DFT results

- 4H-carborundum (P63mc), substitutional P on the Si site, 4H, Si(k) site, q = +1, defect concentration 1×10²⁰ cm⁻³, free-carrier scattering neglected: HSE06 (partly with r²SCAN force constants) + T-matrix and Boltzmann transport (remark: the same calculation in r2SCAN missed its lab check on dopants that give free carriers; the defect's scattering is probably a little low) avg. phonon-defect scattering rate (ΔIFC only, f = 2 THz) 0.0037 ns⁻¹, avg. phonon-defect scattering rate (ΔIFC only, f = 3 THz) 0.020 ns⁻¹, avg. phonon-defect scattering rate (ΔIFC only, f = 4 THz) 0.071 ns⁻¹, avg. phonon-defect scattering rate (ΔIFC only, f = 6 THz) 0.55 ns⁻¹, avg. phonon-defect scattering rate (ΔIFC only, f = 8 THz) 3.6 ns⁻¹, avg. phonon-defect scattering rate (ΔIFC only, f = 12 THz) 10 ns⁻¹
- beta-trisilicon tetranitride (P63/m), substitutional La on the Si site, charge state -1, off-site La (interstitial–vacancy-like), free-carrier scattering neglected, defect concentration 1×10²⁰ cm⁻³: r²SCAN + T-matrix and Boltzmann transport (remark: this method missed its lab check on dopants that give free carriers; the defect's scattering is probably a little low; this method makes the pure crystal's conductivity far too high) avg. phonon-defect scattering rate (ΔIFC only, f = 2 THz) 2.3 ns⁻¹, avg. phonon-defect scattering rate (ΔIFC only, f = 3 THz) 30 ns⁻¹, avg. phonon-defect scattering rate (ΔIFC only, f = 4 THz) 79 ns⁻¹, avg. phonon-defect scattering rate (ΔIFC only, f = 6 THz) 190 ns⁻¹, avg. phonon-defect scattering rate (ΔIFC only, f = 8 THz) 220 ns⁻¹, avg. phonon-defect scattering rate (ΔIFC only, f = 12 THz) 200 ns⁻¹
- α-aluminum(III) oxide (R-3c), substitutional Si on the Al site, q = +1, defect density 1×10²⁰ cm⁻³, without phonon-carrier scattering: HSE06 (partly with r²SCAN force constants) + T-matrix and Boltzmann transport (remark: the same calculation in r2SCAN missed its lab check on dopants that give free carriers; the defect's scattering is probably a little low) avg. phonon-defect scattering rate (ΔIFC only, f = 2 THz) 0.020 ns⁻¹, avg. phonon-defect scattering rate (ΔIFC only, f = 3 THz) 0.14 ns⁻¹, avg. phonon-defect scattering rate (ΔIFC only, f = 4 THz) 0.65 ns⁻¹, avg. phonon-defect scattering rate (ΔIFC only, f = 6 THz) 9.3 ns⁻¹, avg. phonon-defect scattering rate (ΔIFC only, f = 8 THz) 34 ns⁻¹, avg. phonon-defect scattering rate (ΔIFC only, f = 12 THz) 58 ns⁻¹
- C (Fd-3m), N on C's site, neutral, 1 unpaired electron, 1e20 defects/cm³: PBEsol (partly with r²SCAN force constants) + T-matrix and Boltzmann transport (remark: the same calculation in r2SCAN missed its lab check; leaves out scattering by the defect's spin or reorientation; from a small supercell, whose images affect the defect strongly) avg. phonon-defect scattering rate (ΔIFC only, f = 4 THz) 0.097 ns⁻¹, avg. phonon-defect scattering rate (ΔIFC only, f = 6 THz) 0.54 ns⁻¹, avg. phonon-defect scattering rate (ΔIFC only, f = 8 THz) 2.0 ns⁻¹, avg. phonon-defect scattering rate (ΔIFC only, f = 12 THz) 17 ns⁻¹, avg. phonon-defect scattering rate (ΔIFC only, f = 16 THz) 60 ns⁻¹, avg. phonon-defect scattering rate (ΔIFC only, f = 24 THz) 54 ns⁻¹